DFT results

## BaYPdNiO₅ (P4mm, tetragonal), P = 5 GPa
r²SCAN results
dilatation ΔV/V: -3.568 %

## Cr-Co-Ga compound CrCo₄Ga₃ (P4/mmm, tetragonal), P = 12 GPa
GGA-PBEsol results
dilatation ΔV/V: -4.956 %

## Fe-Co-Ni compound FeCoNi₃ (R3m, rhombohedral), P = 8 GPa
r²SCAN results
dilatation ΔV/V: -3.470 %

## Ag₂PbSiO₄ (I4̄, tetragonal), P = 8 GPa
HSE06 results
dilatation ΔV/V: -7.435 %

## reidite (ZrSiO4) (I41/a), at 12 GPa
HSE06 results
dilatation ΔV/V: -4.280 %

## La2Ir3RhGe4 (P-4m2), at 20 GPa
r²SCAN results
dilatation ΔV/V: -9.559 %

## Ti3TaTl2C2 (P3m1), at 4.5 GPa
r²SCAN results
dilatation ΔV/V: -2.862 %

## C₉H₉ClO₃ (P2₁, monoclinic), P = 0.5 GPa
r2SCAN+D3(BJ) results
dilatation ΔV/V: -3.848 %

## LaCoSn6 (P4/mmm), at 0.5 GPa
r²SCAN results
dilatation ΔV/V: -0.791 %

## Y₂SiCrO₈ (I4̄, tetragonal), P = 2 GPa
r²SCAN results
dilatation ΔV/V: -1.182 %

## TaNb₆WC₄ (tantalum niobium tungsten carbide) (P3m1, trigonal), P = 4 GPa
r²SCAN results
dilatation ΔV/V: -1.556 %

## SrFeAlSe4 (P4/nbm), at 1 GPa
GGA-PBEsol results
dilatation ΔV/V: -2.917 %

## TiCuAgF₈ (titanium copper silver fluoride) (P3m1, trigonal), P = 12 GPa
r²SCAN results
dilatation ΔV/V: -9.539 %

## Fe-Pt compound Fe₂Pt (P3̄m1, trigonal), P = 20 GPa
GGA-PBEsol results
dilatation ΔV/V: -7.552 %

## Zn2SiO4 (I-42d), at 5 GPa
HSE06 results
dilatation ΔV/V: -3.081 %

## LiNbO3-type TiMnO₃, P = 2.5 GPa
r²SCAN results
dilatation ΔV/V: -1.346 %